Q: What does r2SCAN+rVV10 give for one Ne atom in PSG with a cation fraction P/(P + Si) of 1/9 (model Si₃₂P₄O₇₄) (static, min.-energy site, 1 cell, d(center–nearest atom) = 2.96 Å in pristine glass, min. contact d(Ne···O) = 2.96 Å) (remark: the glass is a bond-switching model)?
A: The Ne Bader charge is -0.01 e, the Δr_max of the host atoms is 0.02 Å and the ΔE_strain of the amorphous host is 0.00 eV.

Task: estimate the r2SCAN+rVV10 result for one Ne atom in amorphous SiO₂ (low density) (static, min.-energy site, 1 cell, d(center–nearest atom) = 2.91 Å in pristine glass, min. contact d(Ne···O) = 2.93 Å) (remark: the glass is a bond-switching model).
Answer: Ne Bader charge -0.02 e, Δr_max of the host atoms 0.03 Å and ΔE_strain of the amorphous host 0.00 eV

Task: estimate the r2SCAN+rVV10 result for one Ne atom in vitreous Si₃N₄ (transition state at a single cell's bottleneck: centre to nearest atom of the empty glass 1.18 Å, ring composition 5 Si and 5 N, shortest guest–glass separation Ne···N 2.20 Å) (remark: a learned potential made the glass; bonds of the glass change).
Answer: Ne Bader charge -0.08 e, Δr_max of the host atoms 1.26 Å, ΔE_strain of the amorphous host 2.37 eV and deformation energy E_def remaining after guest removal 1.69 eV

Q: What does r2SCAN+rVV10 give for one Ne atom in vitreous Si₂N₂O (static, min.-energy site, 1 cell, d(center–nearest atom) = 2.73 Å in pristine glass, min. contact d(Ne···N) = 2.76 Å) (remark: a learned potential made the glass)?
A: The Ne Bader charge is -0.03 e, the Δr_max of the host atoms is 0.04 Å and the ΔE_strain of the amorphous host is 0.00 eV.

Q: What does r2SCAN+rVV10 give for one Ne atom in organosilicate glass (SiCOH) with CH3/Si = 2/3 (Si₂₇C₁₈O₄₅H₅₄ model) (static, min.-energy site, 1 cell, d(center–nearest atom) = 3.18 Å in pristine glass, min. contact d(Ne···H) = 3.13 Å) (remark: the glass is a bond-switching model)?
A: The Ne Bader charge is -0.01 e, the Δr_max of the host atoms is 0.05 Å and the ΔE_strain of the amorphous host is 0.00 eV.

Task: estimate the r2SCAN+rVV10 result for one Ne atom in OSG network (SiCOH) of composition Si₂₂C₂₂O₃₃H₆₆ with as many CH3 groups as silicon atoms (static, min.-energy site, 1 cell, d(center–nearest atom) = 2.65 Å in pristine glass, min. contact d(Ne···H) = 2.66 Å) (remark: the glass is a bond-switching model).
Answer: Ne Bader charge -0.02 e, Δr_max of the host atoms 0.03 Å and ΔE_strain of the amorphous host 0.00 eV

Task: estimate the r2SCAN+rVV10 result for one Ne atom in vitreous AlN (guest at the transition state, in the ring of 4 Al and 4 N forming one cell's bottleneck, centered 1.24 Å from the nearest atom of the guest-free glass, with a closest Ne–Al contact of 1.94 Å) (remark: a learned potential made the glass; bonds of the glass change).
Answer: Ne Bader charge -0.13 e, Δr_max of the host atoms 0.79 Å and ΔE_strain of the amorphous host 1.71 eV

Task: estimate the r2SCAN+rVV10 result for one Ne atom in fluorinated silica glass (SiOF) at 7 at.% F (simulated as Si₃₆F₈O₆₈) (single-cell bottleneck, center-to-nearest-atom distance 2.44 Å in the pristine glass, closest approach 2.61 Å between Ne and F, evaluated at the transition state) (remark: the glass is a bond-switching model; the top is approximate, as no saddle converged).
Answer: Ne Bader charge -0.02 e, Δr_max of the host atoms 0.17 Å and ΔE_strain of the amorphous host 0.02 eV